Computed values

Si0.5Ge0.5(100)(2×1) with one H at each end of every dimer, after taking up 3.3 × 10¹⁴ HCl/cm², recoil ejection of GeH2 from the surface, kick along the outward normal to the group GeH2 as a whole, which has 2 Ge-Ge bonds to the surface and whose Ge lies 3.37 Å below the highest atom, 1.22 nm² cell at 0 K, one trajectory after a recoil of 5.147 eV by r2SCAN molecular dynamics -> height gain of the GeH2 after 16.19 fs 0.57 Å, height gain of the GeH2 after 31.59 fs 1.03 Å, height gain of the GeH2 after 53.43 fs 1.51 Å, height gain of the GeH2 after 92.95 fs 2.02 Å, height gain of the GeH2 after 147.29 fs 2.51 Å, height gain of the GeH2 after 197.07 fs 3 Å